| formula | space group | system | method | remark | result |
|---|---|---|---|---|---|
| monoclinic HfO₂ | - | Os substituting for Hf (Os_Hf), spin magnetic moments of 2 and 1 μB in charge states 0 and -1, respectively | DD-r²SCAN | the host also self-traps holes; such values missed their lab check | vertical optical emission energy, defect to valence band, charge -1 before capture 3.09 eV; vertical photoionization energy for hole emission from charge state 0 4.87 eV |
| ScAl7N8 | Cm | C on Al's site, an ordered alloy, on the 2a site with 4 N neighbours at a mean 1.91 Å | r²SCAN | - | Bader charge of the C atom in charge state +1 1.28 e; Bader charge of the C atom in charge state -1 0.58 e; Bader charge of the C atom in charge state -2 0.09 e |
| amorphous InGaZnO4 | - | O atom (neighbours Zn at 1.89 Å (which has 4 O), Ga at 1.89 Å (5 O), In at 2.20 Å (6 O), In at 2.49 Å (5 O); 3.98 Å from the defect) at an O vacancy holding one H (charge +1; as H on metal; the missing O was bonded to 3 In and 1 Zn; nearest metals Zn at 2.1 Å, In at 2.1 Å, In at 2.6 Å, In at 2.8 Å and Ga at 3.0 Å) | r²SCAN | such values missed their lab check; a learned potential made the glass; the structure isn't a minimum in HSE06 | ¹⁷O C_Q -2.90 MHz; EFG asymmetry parameter η 0.68 |
| reaction Cu(iPr-amd)* + O* → Cu(CH3CH(CH3)NC(CH3)NC(CH3)CH3)* + OH* on Cu(111) | - | iPr-amd: N,N'-diisopropylacetamidinate | harmonic transition-state theory on optB88-vdW//rev-vdW-DF2 | the same calculation in rev-vdW-DF2 missed its lab check on barriers | log10 of the forward rate constant in site⁻¹ s⁻¹ at 200 °C and unit coverages 7.1; log10 of the forward rate constant in site⁻¹ s⁻¹ at 300 °C and unit coverages 8.3; log10 of the forward rate constant in site⁻¹ s⁻¹ at 400 °C and unit coverages 9.1; log10 kb (s⁻¹ per site, unit coverages) at 300 °C 1.1 |
| F-terminated bixbyite In₂O₃(111) (3.4 F nm⁻²) | - | reaction InBr* + F* + HBr(g) → InBr2* + HF(g) at a top In atom (originally bonded to 3 O and 3 F), 1.78 nm² surface cell | HSE06-D3(BJ)//r²SCAN+rVV10 | not checked against measurements; a state may be metastable | reaction energy of ligand uptake -0.71 eV |
| the aqueous cleavage of the Si-N bond of SiF3-NHSi(OH)3 (a cluster model of silicon nitride) by OH⁻ | - | 3 further explicit waters, etchant at 1 mol/L, associative path | ωB97M-V/C-PCM//B3LYP-D4 | this method missed its lab check | Gibbs free energy of the reactant complex relative to the separated reactants at 25 °C -25.9 kJ/mol; ΔG‡(TS1) vs. separated reactants (Si–O formation + H transfer, 25 °C) -10.0 kJ/mol; ΔG(INT1, adduct) at 25 °C relative to separated reactants -86.2 kJ/mol; ΔG‡(TS2) with respect to the separated reactants for Si–O bond formation at 25 °C -32.7 kJ/mol; G_rel of intermediate 2 (adduct, 25 °C, reference: reactants at infinite separation) -33.7 kJ/mol; Gibbs free energy change at 25 °C from the separated reactants to the third transition state (2 H transfers) -21.2 kJ/mol |
| 4H-SiC | P63mc | Cl on C's site next to a vacancy of Si, 4H polytype, charge +2, spin 3/2, on the hexagonal site of Si and the quasi-cubic site of C, about Cs symmetry, nucleus: Si with 4 C at 1.85 to 1.89 Å, 1.85 Å from the atom with the most spin, mean of 2 alike | PBEsol on HSE06 geometries | a state with opposed spins is lower; the ground state is unsure | site spin magnetisation (Voronoi-cell integration) 0.015 electrons |
| amorphous indium gallium zinc oxide with an atomic ratio of In:Ga:Zn = 2:2:1 | - | Ga atom (bonded to 4 O; 3.42 Å from the defect) at interstitial H (charge +1; as a hydroxyl; nearest metals Zn at 2.4 Å, In at 2.4 Å, Zn at 2.6 Å, Ga at 2.7 Å and Zn at 2.9 Å) | LAK on r²SCAN geometries | such values missed their lab check; a learned potential made the glass | ⁷¹Ga C_Q 31.3 MHz |
| hydroxylated α-Al2O3(0001), with 15.3 bridging OH per nm² | - | ordered monolayer of the aminosilane C14H16F17NSi (O-H* + R-SiMe2(NMe2) → O-SiMe2R* + HNMe2, R = 1H,1H,2H,2H-perfluorodecyl) | r²SCAN+rVV10 on rev-vdW-DF2 geometries | this kind of calculation missed its lab check | most stable coverage by energy per molecule (among 2.04, 2.56 and 3.41) 2.04 molecules/nm² |
| bare W(110) | - | tetrakis(dimethylamido)zirconium adsorbed on a full inhibitor layer of acetic acid (bound by AcOH → C2H3O2* + ½ H2; 7.4 per nm²), less one molecule per cell,, 1.48 nm² cell | optB88-vdW//r²SCAN+rVV10 | not checked against measurements | molecular adsorption energy, E(surface + molecule) − E(surface) − E(molecule) -0.73 eV |
| a-SiO₂ (4.1 OH/nm²) | - | band of the scissor of CH2 bonded to C and N (mixed with the antisymmetric deformation of CH3 bonded to N; the higher in wavenumber of 2 such; one mode per cell) at the reacting site before the step O-H* + O-Hf(NEtMe)3* → (O)2Hf(NEtMe)2* + HNEtMe (earlier: Hf(NEtMe)4 binds at O-H and loses NEtMe as HNEtMe), cell area 1.5 nm² | GGA-PBEsol | such values missed their lab check in r2SCAN+rVV10; one small patch, and a learned potential made the glass | harmonic normal-mode frequency 1441 1/cm |
| originally adsorbate-free Ge(100) with buckled dimer rows in p(2×2) order, with 0.8 HF nm⁻² added by adsorption | - | reaction HF(g) → HF(surface, split or whole), 1.28 nm² surface cell | HSE06//r²SCAN+rVV10 | r2SCAN+rVV10 missed its lab check on metals | avg. reaction energy, zero to current coverage -1.44 eV |
| amorphous In-Ga-Zn oxide (In:Ga:Zn = 3:2:1) | - | O atom (neighbours Ga at 1.87 Å (which has 3 O), Zn at 1.91 Å (4 O), Zn at 1.98 Å (4 O), In at 2.44 Å (6 O); 3.86 Å from the defect) at an O vacancy (charge +1; the missing O was bonded to 1 In and 2 Ga; nearest metals In at 2.1 Å, Ga at 2.2 Å, Ga at 2.4 Å, Ga at 3.2 Å and In at 3.8 Å) | r²SCAN | a learned potential made the glass; this form is never the stable one in HSE06 | integrated s spin density within the atom's PAW sphere 0.004 electrons; on-site p spin magnetisation within the PAW radius 0.043 electrons |
| ligand-exchange equilibrium [Al(H₂O)₆]³⁺ + C₄H₄O₄²⁻ ⇄ [Al(C₄H₄O₄)(H₂O)₅]⁺ + H₂O in aqueous medium | - | ligand, in any protonation state: succinate | DLPNO-CCSD(T)/CBS//B3LYP-D4 plus ωB97M-V/SMD solvation with no outer waters | the same calculation in ωB97M-V/SMD missed its lab check; the method's mean absolute error on like measurements is 9.5 log units | log K for binding at 25 °C 20.9 |
| H-free amorphous silicon oxycarbide with 9 at.% C (Si₄₂C₁₀O₆₄ model) | - | reaction Si-C + HF → Si-F + H-C of one molecule with one Si-C bond, at one 1.89 Å bond picked as typical, with the attacked Si bonded to 2 O and 2 C, and the leaving C to 4 Si at angles of 84°, 103° and 112° to the bond, with the molecule beside it, before it reacts | r²SCAN+rVV10 | the glass is a bond-switching model | Si(attacked)–C(leaving) distance 1.88 Å; Si(attacked)–F(molecule) distance 3.30 Å; distance between the F of the molecule and the transferred H 0.95 Å; interatomic distance between the departing C and the migrating H 3.92 Å |
| surface reaction CCCHCC_ads → CHCC_ads + C2_ads at the Al/Rh-terminated (110) surface of RhAl | - | - | harmonic transition-state theory on rev-vdW-DF2 | this method missed its lab check on barriers | log10 of the forward rate coefficient in s⁻¹ at 200 °C -6.6; log10 of the forward rate coefficient in s⁻¹ at 300 °C -3.3; log10 of the forward rate coefficient in s⁻¹ at 400 °C -0.9; log10 kb (s⁻¹ per site, unit coverages) at 300 °C 3.4 |
| the gas-phase reaction SiH2(CH3)2 → SiH(CH3)2 + H | - | - | ωB97M(2)//PBE0-D3(BJ) | not checked against measurements | enthalpy of reaction at 298 K 393.8 kJ/mol |
| otherwise H-covered Si(001)-2×1 with rebonded SB steps | - | reaction SiH3CH3(g) → SiH2CH3* + H* (dissociative adsorption; SiH2CH3 goes to the Ge atom and H to the Si atom) at two neighbouring rebonded atoms at a step's foot (bare Si and bare Ge), 4.73 nm² cell | transition-state theory on HSE06-D3(BJ)//r²SCAN+rVV10 | r2SCAN+rVV10 missed its lab check on barriers | log10 k (s⁻¹) for barrier crossing from the adsorbed state, 800 °C 11.1; log10 k (s⁻¹) for barrier crossing from the adsorbed state, 1000 °C 11.3 |
| OsAl intermetallic | Pm3̄m, no. 221 | bound N–vacancy pair, with the vacancy on the Al site, | r²SCAN | not checked against measurements; the lone vacancy reconstructs, with one Os atom moved from its own site to a site of Al | log10 of the vacancy concentration per host atom required to trap 50% of the N at 100 °C -11.0; log10 of the vacancy concentration per host atom required to trap 50% of the N at 400 °C -6.2; log10 of the vacancy concentration per host atom required to trap 50% of the N at 800 °C -4.0 |
| gaseous n-Si4H10 | - | name: tetrasilane | ωB97M-V//ωB97X-D3(BJ) | not checked against measurements | VDE of the anion 1.02 eV |
| organosilicate glass (SiCOH) with CH2 as a quarter of its bridges (modelled as Si32C16O48H32) | - | one N2 molecule, at one cell's bottleneck, in a ring of 9 Si, 3 C and 6 O atoms, centred 0.67 Å from the nearest atom of the undisturbed glass, closest contact N to H 2.25 Å, at the transition state | r²SCAN+rVV10 | the glass is a bond-switching model | highest harmonic frequency of the guest (host atoms fixed) 2490 1/cm; harmonic vibrational frequency of the guest's 2nd highest mode with the glass atoms frozen 250 1/cm; 3rd highest harmonic frequency of the guest (host atoms fixed) 240 1/cm; rigid-host harmonic frequency ω of guest mode 4 (in descending order of frequency) 190 1/cm; rigid-host harmonic frequency ω of guest mode 5 (in descending order of frequency) 130 1/cm |
| reaction Ir(Cp)* + H* → Ir* + CpH* on Ir(111) | - | - | optB88-vdW//rev-vdW-DF2 | the same calculation in rev-vdW-DF2 missed its lab check; the saddle is only one stage's, and another may be higher; DFT didn't follow the whole path | activation energy relative to the separately adsorbed reactants 2.31 eV |
| polar orthorhombic (Pca21) ZrO₂ with Ce on 18.8% of the cation sites | - | unstressed, one Zr₂₆Ce₆O₆₄ SQS, uniform polarization inversion, SA-type oxygen displacement across the cation planes, Pbcm structure on the path | LDA | the same calculation in r2SCAN+rVV10 missed its lab check; real films switch at far lower fields | intrinsic Ec from the steepest slope of the path (forward) 12.9 MV/cm; backward-switching intrinsic Ec, from the steepest gradient of the energy–polarization path 12.7 MV/cm |
| polar orthorhombic (Pca21) Hf₀.₅Zr₀.₅O₂ with Ce on 6.25% of the cation sites | - | (111) film, in-plane biaxial strain +1%, a single quasi-random Hf₁₅Zr₁₅Ce₂O₆₄ configuration | r²SCAN+rVV10 | - | calculated density 8.068 g cm⁻³; effective polar-mode frequency 291 1/cm |
| GaF₃(011̄2) slab at its fivefold-coordinated site | - | reaction Ga* + 3 F* + Sn(acac)2(g) → Ga vacancy + GaF2(acac)(g) + SnF(acac)(g) at a top Ga atom (originally bonded to 5 F), 2.01 nm² surface cell | ωB97M-V//r²SCAN+rVV10 | r2SCAN+rVV10 missed its lab check on which materials etch | total reaction energy per atom removed 3.29 eV |
| Al | Fm3̄m, no. 225 | freestanding NW (wire axis ∥ [110], D = 0.46 nm), 3 atoms in one repeat length | r²SCAN | - | average relaxation-induced bond strain with respect to the ideal as-cut geometry -1.0 %; largest center-to-center distance between atoms across the nanowire 2.7 Å |
| *Al(C₂H₅)₃Br + *ScBr₂ → *Al(C₂H₅)₂Br + *Sc(C₂H₅)Br₂ on the mixed Al/Sc-terminated Al₃Sc(111) surface | - | - | r²SCAN+rVV10//rev-vdW-DF2 | the same calculation in rev-vdW-DF2 missed its lab check; the saddle is only one stage's, and another may be higher; DFT didn't follow the whole path | activation energy relative to the separately adsorbed reactants 0.33 eV |
| Au | Fm3̄m, no. 225 | freestanding (111) thin film (t = 0.95 nm), 4-atomic-layer-thick film | r²SCAN | this method missed its lab check on elements' work functions | work function 5.20 eV |
| Ni-terminated δ-Ni₂Si(100) with C substituted for one Si atom 0.6 Å below the surface | - | axes chosen so that b < a < c | rev-vdW-DF2 | - | height of C relative to the top atomic plane of the clean surface -0.25 Å; C displacement from the ideal lattice site 0.50 Å; C–Ni nearest-neighbour distance 1.90 Å; C Bader charge -0.70 e; maximum host-atom displacement 0.57 Å |
| Al(CH₃)₃Cl/Mo(321) | - | - | rev-vdW-DF2 | some starts fell apart, so it may be short-lived | adsorbate net charge from Bader charge analysis -0.82 e; work-function difference between the surface with and without the adsorbate, one adsorbate per 1.11 nm² -0.33 eV; highest harmonic vibrational frequency of the adsorbate 3013 1/cm |
| aqueous conversion of [Zr(CO3)(OH)2(H2O)3] (pentagonal bipyramidal, singlet, ligand bound by 2 O) to [Zr(CO3)(OH)2(H2O)2] (trigonal prismatic, singlet, ligand bound by 2 O) | - | balanced by liquid water; ligand, in any protonation state: carbonate | PBE0-D3(BJ)/SMD//B3LYP-D4 with no outer waters | not checked against measurements | standard free energy change ΔG° at 25 °C 12.9 kJ/mol |
| tetragonal (P42/nmc) HfO₂ co-doped with 6.25 at.% Al and 6.25 at.% P (cation basis) | - | cell and ions relaxed to zero stress, single Hf₂₈Al₂P₂O₆₄ SQS cell | HSE | not checked against measurements; the tetragonal cell is distorted, and is tetragonal only on average | ⟨ε∞⟩ 4.24 |